{"compound": "monoclinic As1 Sb3 Sc6 Se2", "space_group": "No. 12", "method": "TASK", "average DOS within approximately ±0.4 eV of the Fermi level [states/eV per atom]": 0.377}
{"compound": "NiCu3", "space_group": "Pm-3m", "method": "PBEsol", "average DOS within approximately ±0.4 eV of the Fermi level [states/eV per atom]": 0.702}
{"compound": "tetragonal Be1 Ni2 Si1", "space_group": "No. 123", "system": "neutral antisite Ni on the Si sublattice, 32-atom cell", "method": "PBEsol", "average DOS within approximately ±0.4 eV of the Fermi level [states/eV per atom]": 0.492}
{"compound": "trigonal Rh2 Ru1 Zr3", "space_group": "No. 164", "system": "substitutional Ti on the Zr site (next to 5 Rh and 3 Ru), 1 in 18", "method": "HSE06", "remark": "doubtful: this method may have relaxed the cell to another structure than the given one", "average DOS within approximately ±0.4 eV of the Fermi level [states/eV per atom]": 0.667}
{"compound": "tetragonal Mg2 N1 Sn1 Y1", "space_group": "No. 123", "method": "r2SCAN+D3(BJ)+SOC", "average DOS within approximately ±0.4 eV of the Fermi level [states/eV per atom]": 0.064}
{"compound": "trigonal C1 N2 Nb6", "space_group": "No. 149", "system": "substitutional As on the N site (site 2 of 2), 1 in 6", "method": "OFR2", "average DOS within approximately ±0.4 eV of the Fermi level [states/eV per atom]": 0.424}
{"compound": "rhombohedral Cu1 Hf4 Rh1 Ti3 Zr3", "space_group": "No. 160", "method": "SOGGA", "average DOS within approximately ±0.4 eV of the Fermi level [states/eV per atom]": 1.181}
{"compound": "tetragonal Al1 Ba2 In7", "space_group": "No. 115", "system": "neutral vacant Ba site, 30-atom cell", "method": "LDA", "average DOS within approximately ±0.4 eV of the Fermi level [states/eV per atom]": 0.337}
{"compound": "Zr3CN2", "space_group": "P-6m2", "system": "P substituting for N (site 1 of 2), 1 in 12", "method": "optB86b-vdW", "remark": "doubtful: the average over energy may be far from the value at the Fermi level itself, and can even change the other way", "average DOS within approximately ±0.4 eV of the Fermi level [states/eV per atom]": 0.282}
{"compound": "Sc2Ga5Al", "space_group": "Pbam", "system": "neutral Al interstitial, 32-atom cell", "method": "N12", "average DOS within approximately ±0.4 eV of the Fermi level [states/eV per atom]": 0.415}
{"compound": "rhombohedral Pd4 Rh1", "space_group": "No. 166", "system": "neutral vacant Pd site (next to 12 Pd), 35-atom cell", "method": "PBEsol", "average DOS within approximately ±0.4 eV of the Fermi level [states/eV per atom]": 1.663}
{"compound": "trigonal Pt3 S3 Se2 Te1", "space_group": "No. 156", "system": "substitutional O on the S site (site 1 of 3), 1 in 12", "method": "HSEsol", "average DOS within approximately ±0.4 eV of the Fermi level [states/eV per atom]": 0.091}